- ruthenium triiodide [P63/mcm, #193], manganese at the ruthenium position, 1 in every 6 substituted: rVV10 mean density of states in a window of roughly ±0.4 eV centred on E_F 0.837 states/eV per atom, spin polarisation near the Fermi level 18.46 %, net spin magnetic moment per cell 1.395 μB, largest local magnetic moment (spin contribution) 3.722 μB
- CaSc4Zn5 [P4/mmm, #123], (101) surface plane, 6.6-Å-thick slab: LDA E_vac − E_F 3.50 eV
- SnZnGe2O6 [C2/c], (010) surface, 10.2 Å film: HISS ionisation energy 7.11 eV
- AgCuAu2Sn2 [Cmme, #67]: HISS mean density of states in a window of roughly ±0.4 eV centred on E_F 0.261 states/eV per atom
- HfSn3O8 [Cm, #8], indium at the tin position (site 1 of 3), 1 in every 9 substituted: HSE06 calculated maximum gap around the Fermi energy 2.192 eV, calculated energy gap between occupied and unoccupied states 1.792 eV, net spin magnetic moment per cell 1 μB, largest local magnetic moment (spin contribution) 0.760 μB
- TlInSe [C2/m, #12], (100) surface plane, 10.8-Å-thick slab: HSE06 calculated E_g^dir 0.847 eV
- ZrSnPt2S8 [P3m1, #156], neutral interstitial lithium atom, 36-atom host supercell: r2SCAN+rVV10 largest displacement of a host atom 0.216 Å
- Ni5SnAs2 [Immm]: PBEsol average volume per atom 13.2 A^3/atom
- Ta7VCr2Mn2 [I4mm, #107]: PBEsol average volume per atom 15.0 A^3/atom
- PbCd5S6 [Pm, #6], neutral sulfur vacancy (site 4 of 6), 24-atom host supercell: LDA calculated maximum gap around the Fermi energy 1.025 eV, calculated energy gap between occupied and unoccupied states 1.025 eV
- L12 Ni3Fe, tantalum at the iron position, 1 in every 8 substituted: PBEsol mean density of states in a window of roughly ±0.4 eV centred on E_F 0.858 states/eV per atom, spin polarisation near the Fermi level -49.69 %, net spin magnetic moment per cell 33.05 μB, largest local magnetic moment (spin contribution) 2.952 μB
- Ca2RuRh3Si4 [P-4m2, #115], cobalt at the rhodium position (site 2 of 3), 1 in every 12 substituted: HSE06 mean density of states in a window of roughly ±0.4 eV centred on E_F 0.277 states/eV per atom
- HfAu5 [Cmmm, #65]: r2SCAN mean density of states in a window of roughly ±0.2 eV centred on E_F 0.413 states/eV per atom
- Ta3Mo3Al2C4 [P-3m1, #164], neutral molybdenum vacancy (3-fold site), 48-atom host supercell: HSEsol mean density of states in a window of roughly ±0.4 eV centred on E_F 0.304 states/eV per atom
- RbAgS3 [C2/c, #15]: PBEsol average volume per atom 25.7 A^3/atom
- Ba2Cu2CoO2Se2 [I4/mmm, #139]: HSE06 (remark: doubtful) calculated E_g 0.92 eV
- TiCo3Al2 [Cmmm, #65], (010) surface plane, 12.2-Å-thick slab: BEEF-vdW mean density of states in a window of roughly ±0.2 eV centred on E_F 0.641 states/eV per atom, spin polarisation near the Fermi level 15.53 %, largest local magnetic moment (spin contribution) 0.275 μB
- NbO-type molybdenum mononitride, fluorine at the nitrogen position, 1 in every 12 substituted: r2SCAN substitution energy E_sub -2.52 eV
- Ca3Ga2Ge2 [Immm, #71], neutral germanium vacancy, 35-atom host supercell: r2SCAN+SOC mean density of states in a window of roughly ±0.4 eV centred on E_F 0.324 states/eV per atom
- PbSi5Ge6 [P3m1, #156]: AM05 mean density of states in a window of roughly ±0.4 eV centred on E_F 0.176 states/eV per atom
- BaSrPtGe [R3m, #160], (11-20) surface plane, 4.4-Å-thick slab: r2SCAN surface energy 0.59 J m-2
- Pb8Mg2Te5SSe4 [Amm2, #38]: evGW@r2SCAN calculated E_g 0.74 eV
- alpha-tin(II) oxide, yttrium at the tin position, 1 in every 16 substituted: HSE06+D3(BJ) substitution energy E_sub -3.59 eV
- AgBi2O3F [P21/m, #11], (010) surface plane, 8.9-Å-thick slab: r2SCAN+D4 electron affinity 2.96 eV